## ScTiSb (I4/mmm)
r2SCAN+rVV10 results
shear modulus: 54 GPa
Young's modulus: 137 GPa

## boron monoselenide (BSe) (C2/m, #12)
HSE06 results
computed band gap: 3.34 eV

## Mg₁₃Hg₄Al₁₂ (I-43m, #217), (310) slab
r2SCAN results
work function: 3.78 eV

## Cs₄MgI₆ (R-3c, #167)
r2SCAN results
net moment: 0.00 μB/atom

## Cu₂SeS (P3m1, #156), (10-10) slab
r2SCAN results
surface energy: 0.36 J/m2

## Zr5N6 (P-3m1), compare: mixture
PBEsol results
volume in PBEsol: 12.00 Å³ per atom
formation energy in PBEsol: -1.713 eV per atom

## Co2ScAl3O8 (R-3m)
r2SCAN+U results
shear modulus: 92 GPa
Young's modulus: 239 GPa

## Ni₂CuZn₄ (I4/mmm, #139)
r2SCAN results
energy of formation: -0.17 eV/atom

## AcVO₄ (I4₁/amd, #141)
HSE06 results
computed least direct gap: 4.74 eV
computed band gap with spin-orbit coupling: 4.65 eV

## AgMgPS₄ (Pc, #7)
r2SCAN+rVV10 results
volume: 21.4 Å³/atom

## AgZn8Sb16F63 (Cm)
rev-vdW-DF2 results
density: 4.76 g/cm³

## Zn₂ZrTiN₄ (P3m1, #156)
HSEsol results
computed least direct gap: 2.45 eV
computed band gap with spin-orbit coupling: 2.43 eV
density: 6.06 g/cm³
energy above competing phases: 51 meV/atom